Computed values

We ran DFT-HSE06 on the (100) surface of Sr6Sc2Al4O15 (C2) (ending in O over O and Al, from the bulk band edges) and found that its E_vac − E_VBM is 7.47 eV. We ran DFT-HSE06 on the (120) face of triclinic ordered Ge0.4375Si0.5625 (No. 1) (outermost layer Ge4Si4, subsurface Ge3Si5, from the bulk band edges) and found that its E_vac − E_VBM is 5.12 eV. We ran DFT-HSE06 on the (010) face of orthorhombic diindium tritelluride (No. 44) (outermost layer a half layer of Te, subsurface Te and In, from the bulk band edges) and found that its E_vac − E_VBM is 5.50 eV. When the (0001) face of trigonal ZnFeIrO6 (No. 163) (outermost layer a half layer of Zn, subsurface 3 O, from the bulk band edges) is calculated with DFT-HSE06, the E_vac − E_VBM is 6.64 eV. We ran DFT-HSE06 on the (1-11) face of triclinic C24H28B2CaN16O2 (No. 2) (outermost layer H (out of CH2), subsurface CN (out of C2H2N), H, C2H2N, CH2 (out of C2H2N), H, C2N, H, CH (out of CH2) and HO, from the bulk band edges) and found that its E_vac − E_VBM is 7.06 eV. We ran DFT-HSE06 on the (111) face of cubic yttrium(III) carbonate (No. 199) (outermost layer 3 O, subsurface 3 O and YC3O3, from the bulk band edges) and found that its E_vac − E_VBM is 9.37 eV. When the (110) surface of CsNbN2 (Fd-3m) (ending in half a plane of N over CsNbN, from the bulk band edges) is calculated with DFT-r2SCAN, the E_vac − E_VBM is 2.72 eV. We ran DFT-r2SCAN on the (102) surface of chalcopyrite AgInS2 (I-42d) (ending in AgInS2 over AgInS2, from the bulk band edges) and found that its E_vac − E_VBM is 5.92 eV.